Computed values

Rb2(PF6)Cl (C2/m)
functional: DFT (r2SCAN)
me*: 0.53 m₀